DFT results

Calculations on an ordered In₀.₄Al₀.₆P(100) slab in Imm2, No. 44 (8.0 Å slab) with DFT-HSE06 yield a theoretical direct band gap of 2.199 eV.